Within r²SCAN, an O vacancy with added S near the interface of amorphous SiO2 on amorphous InGaZnO4 (model 2) (0.5 Å into the amorphous InGaZnO4 from interface 1) (remark: one site in one model; includes a wider rearrangement of the stack; a lower structure may be missing; not checked against measurements) is found to have a sulfur binding energy (positive when bound, relative to the free atom) for a charge-conserving reaction at q = +2 of 2.62 eV, a binding energy with respect to atomic S (positive = exothermic binding) at E<sub>F</sub> = E<sub>V</sub> of amorphous InGaZnO<sub>4</sub> of 2.62 eV, a binding energy of S relative to a free S atom (positive if bound), Fermi level at midgap of amorphous InGaZnO<sub>4</sub> of 3.17 eV and an E<sub>b</sub>(S) at E<sub>F</sub> = E<sub>C</sub> of a-InGaZnO<sub>4</sub> (vs. free S atom, E<sub>b</sub> > 0 means bound) of 4.68 eV.